Calculated properties

| Crystal | Symmetry | Case | Theory | Remark | Result |
|---|---|---|---|---|---|
| C (carbon) | Fd-3m | Al–Al complex (Al_C–Al_C), charge +1, spin 1/2, about Cs symmetry, nucleus: Al with 6 C at 1.86 to 2.30 Å and 1 Al at 2.19 Å, part of the defect, 1.94 Å from the atom with the most spin | DD-PBE0 on HSE06 geometries | - | quadrupole coupling eQVzz/h of ²⁷Al -14.1 MHz; net spin on the atom (in its Voronoi cell) 0.050 electrons |
| α-alumina | - | Zn–C complex (Zn_Al–C_Al), charge -1, spin 1/2, about C1 symmetry, nucleus: Al with 6 O at 1.75 to 2.12 Å, 3.09 Å from the atom with the most spin | PBEsol on HSE06 geometries | the sign means little, as η is near 1 | quadrupole coupling eQVzz/h of ²⁷Al -7.53 MHz |
| w-aluminum nitride | - | Sc–B complex (Sc_Al–B_Al), charge +1, spin 1/2, about Cs symmetry, nucleus: Al with 4 N at 1.87 to 1.93 Å, 1.93 Å from the atom with the most spin | r²SCAN on HSE06 geometries | - | quadrupole coupling eQVzz/h of ²⁷Al 5.86 MHz; net spin on the atom (in its Voronoi cell) -0.001 electrons |
| polar orthorhombic hafnium oxide | Pca21 | H–Al complex (H_i–Al_Hf), charge +1, spin 1/2, about C1 symmetry, nucleus: Al with 5 O at 1.85 to 1.97 Å and 1 H at 2.12 Å, part of the defect, 2.47 Å from the atom with the most spin | HSE06 hybrid DFT | a lower, rearranged state exists; the electron may be partly the host's own | quadrupole coupling eQVzz/h of ²⁷Al 5.51 MHz; field-gradient asymmetry η 0.10; net spin on the atom (in its Voronoi cell) 0.000 electrons; net s spin on the atom (in its PAW sphere) -0.001 electrons; net p spin on the atom (in its PAW sphere) -0.001 electrons |